Simulation summary

Crystal  Symmetry  System  Method  Result
Lu2CrO6  I-42m, no. 121  same cell size and shape as Lu2MoO6  PET-MAD-S 1.6 (machine-learned potential)  frequency of the lowest Γ-point optical mode (negative values denote imaginary frequencies) 73.42 cm-1
BaAgSn  P-6m2, no. 187  -  HSE  average Fermi velocity 7.139 10⁵ m/s; isotropic shear modulus μ (Hill approximation) 22.64 GPa; E_Hill 56.07 GPa; elastic stiffness coefficient c11 85.91 GPa; elastic stiffness coefficient c12 25.30 GPa; elastic stiffness coefficient c13 24.93 GPa